Calculated properties

barium-doped tetragonal HfO₂ (space group P42/nmc) with Ba on 3.12% of its cation sites and compensating vacancies on 1.56% of its O sites, film constrained in plane to the (111) net of the polar phase, biaxially strained by -3%, own lowest-energy orientation, alloy modeled by one Hf₃₁BaO₆₃ SQS by r2SCAN (remark: not checked against measurements; the tetragonal cell is distorted, and is tetragonal only on average) → theoretical energy gap (counting any defect levels) 4.7 eV
transfer of CH₃C(CH₂)(CH₃)N from adsorbed Ta(CH₃C(CH₂)(CH₃)N) onto the Al-terminated Al₃Ta(110) surface leaving Ta as an adatom by optB88-vdW//rev-vdW-DF2 (remark: this method puts whole depositions too far uphill) → reaction energy at infinite separation of the adsorbed species 0.99 eV
bare Ru(0001) surface, bis(cyclopentadienyl)ruthenium adsorbed on a full inhibitor layer of bis(dimethylamino)dimethylsilane (bound by SiMe2(NMe2)2 → SiC6H17N2* + ½ H2; 1.9 per nm²), less one molecule per cell,, 1.57 nm² supercell, gas pressure 10 Pa by transition-state theory on optB88-vdW//r²SCAN+rVV10 (remark: not checked against measurements; it binds more strongly between the inhibitors; rates may be too high at low temperature; with estimated vibrations) → log10 θeq of the intact molecule at 250 °C, neglecting reactions -2.0
a shorted capacitor of polar (Pca21) Hf0.5Zr0.5O2 (001) between W(110) electrodes, 8 cation planes thick, ordered alloy, bcc W strained to fit the film, abrupt single-domain model, polarization counted from cubic fluorite, with 1/2 F added for each outermost cation at its top interface, polarized away from the top interface, planes counted from the interface that the polarization points away from by r²SCAN+rVV10 (remark: not checked against measurements) → mean QTAIM charge of the cations in cation plane 1 2.58 e, mean QTAIM charge of the cations in cation plane 2 2.67 e, mean QTAIM charge of the cations in cation plane 3 2.67 e, mean QTAIM charge of the cations in cation plane 4 2.67 e, mean QTAIM charge of the cations in cation plane 5 2.67 e, mean QTAIM charge of the cations in cation plane 6 2.67 e
freestanding (001)-oriented monoclinic HfO₂ (P21/c) thin film with a thickness of 6 cation layers, H₂O coverage of 3 per 26 Å² on each side by r²SCAN+rVV10 (remark: not checked against measurements) → average surface M–O_2c bond length 2.03 Å, mean net Bader charge of surface O coordinated to 2 metal atoms -1.28 e, average surface M–O_3c bond length 2.09 Å, mean net Bader charge of surface O coordinated to 3 metal atoms -1.31 e, mean cation–OH bond distance for 2-fold coordinated OH at the surface 2.16 Å, mean Bader charge of surface μ_2-OH -0.69 e
gaseous ZrCp(OH), name: (cyclopentadienyl)(hydroxo)zirconium by B2GP-PLYP-D3(BJ)//ωB97X-D3(BJ) (remark: not checked against measurements; a ground state's spin is unsure) → adiabatic electron affinity EA_ad 0.20 eV, vertical detachment energy of the anion 0.29 eV
wurtzite AlN [P63mc], interstitial Fe, charge +1, 3 unpaired electrons by HSE06 → on-site force constant of Fe along the softest direction 12.5 eV/Å², on-site force constant of Fe along the intermediate principal axis 19.9 eV/Å², largest eigenvalue of the on-site force-constant matrix of Fe 19.9 eV/Å²
transition state of the first step in aqueous-phase Ga-P cleavage of the GaP model compound Ga(OH)₂(H₂O)-PH₂ by H2O, 4 further explicit waters, in pure water, hydrolysis; at this point: 2 H transfers by B3LYP-D4/C-PCM → gallium–phosphorus separation along the bond to the leaving group 2.373 Å, imaginary frequency (absolute value) 1127 cm-1
the gas-phase reaction CH2CCHCCH → CHCCHCCH + H by a collision-limit estimate on ωB97M-V//PBE0-D3(BJ) with Lindemann falloff (remark: not checked against measurements) → log10(k_max / s⁻¹) at 300 °C in 100 Pa N₂, with k_max an upper bound on the rate constant -16.0
bare CoSi2(111), ending in a Si-Co-Si trilayer, C atom (bonded to 2 H, O and C) of intact adsorbed EtOH, coverage 0.91 per nm² by RPBE ΔSCF on r²SCAN+rVV10 geometries (remark: its lab check passed, but had no case like this) → EB(C 1s) (EF = 0, calibrated to one experimental line) 286.78 eV
Ta-doped 2H-WS₂ (P63/mmc) with 2% of W sites substituted (3.7×10²⁰ cm⁻³), layered crystal in bulk form, neutral dopant superlattice, r2SCAN+rVV10 cell parameters of the undoped host, SOC excluded by TASK on r²SCAN+rVV10 geometries (remark: not checked against measurements) → zone-folding-corrected Fermi velocity ratio vF(doped)/vF(undoped band) 0.99, Bloch character of the unfolded band at the Fermi energy 86 %, contribution of tantalum orbitals to the band on the Fermi surface (FS) 4.0 %, Fermi-surface band character from the original atom on the dopant site, before substitution 1.3 %
(Sr, Ta) co-doped rutile TiO₂ with 1 Sr and 2 Ta on Ti sites in 8 formula units, lowest-energy configuration found, relaxed at zero stress, space group Cm, ideal rutile axes a ≤ b, single domain, clamped, 0 K by r²SCAN+rVV10 with PBEsol's Born charges and ε∞ (remark: this method missed its lab check; the cell is polar, so this may be a frozen ferroelectric's response; undoped rutile TiO2 comes out much too soft) → static relative permittivity εr (lowest principal value) 15.1, principal static dielectric constant ε2 (ε1 ≤ ε2 ≤ ε3) 40.8, ε_static (largest eigenvalue) 60.7